Calculated properties

compound & symmetry & method & remark & maximum zone-center phonon frequency (no LO-TO splitting) [cm^-1] \\
\hline
Pb2CdSeTe2 & Imm2, no. 44 & PET-OMat-S (machine-learned potential) & without LO-TO splitting & 113 \\
cesium rubidium fluoride (CsRb4F5) & C2/m, no. 12 & PET-MAD-S 1.6 (machine-learned potential) & without LO-TO splitting & 231 \\
GeSSe & P21/c, no. 14 & PET-OMat-S+D3(BJ) (machine-learned potential) & without LO-TO splitting & 383 \\
CrSnO4 & I-4m2 & MACE-MPA-0 (machine-learned potential) & without LO-TO splitting & 665 \\
LaRh2P2 & I4/mmm & PBEsol & without LO-TO splitting & 391 \\
NbMo8 intermetallic & I4/mmm, no. 139 & PBEsol & without LO-TO splitting & 269 \\
ThTlTe2Br & P21/m, no. 11 & PBEsol & without LO-TO splitting & 186 \\
Hf2TiS4Se2 & C2/m, no. 12 & SevenNet-0+D3(BJ) (machine-learned potential) & without LO-TO splitting & 335 \\
Zr2InAl intermetallic & Pmmm, no. 47 & PET-OMat-S (machine-learned potential) & without LO-TO splitting & 257 \\
Ti2InAl & P4/mmm & MACE-MPA-0 (machine-learned potential) & without LO-TO splitting & 292 \\
barium bismuth fluoride (BaBi2F12) & P-1, no. 2 & SevenNet-l3i5+D3(BJ) (machine-learned potential) & without LO-TO splitting & 563 \\
FeNi2 intermetallic & Cmcm, no. 63 & MACE-MPA-0 (machine-learned potential) & without LO-TO splitting & 260 \\
ZrAuIn intermetallic & P63mc, no. 186 & PET-OMAD-S (machine-learned potential) & without LO-TO splitting & 188 \\
strontium hafnium tin oxide (Sr2HfSnO6) & I4/m, no. 87 & PBEsol & without LO-TO splitting & 794 \\
InAlCl6 & C2 & MACE-MPA-0+D3(BJ) (machine-learned potential) & without LO-TO splitting & 351 \\
MgSc5Ni4 & P4/mmm & MACE-MPA-0 (machine-learned potential) & without LO-TO splitting & 241 \\
Fe5Ni6Cu & Cmmm & r2SCAN & without LO-TO splitting & 289 \\
Mn5Fe2Ni3 intermetallic & Cmmm, no. 65 & r2SCAN & doubtful: this method may have relaxed the cell to another structure than the given one; without LO-TO splitting & 324 \\
niobium cobalt arsenide (Nb4CoAs) & P4/mcc, no. 124 & PBEsol & without LO-TO splitting & 316 \\
LaRhBN & P4/nmm, no. 129 & PET-OMAD-S (machine-learned potential) & without LO-TO splitting & 1002 \\
Ca2Sc2Sb2P & I4/mmm & PBEsol & without LO-TO splitting & 496 \\
rubidium potassium iodide (RbK2I3) & P-3m1, no. 164 & PBEsol & without LO-TO splitting & 127 \\
SrPtZn intermetallic & P63/mmc, no. 194 & PET-OMat-S (machine-learned potential) & without LO-TO splitting & 192 \\
Mo2Pd3 intermetallic & I4/mmm, no. 139 & MEAM (force field) & doubtful: it relaxed to a cell whose proportions differ from the given one's by over 8%; without LO-TO splitting & 283 \\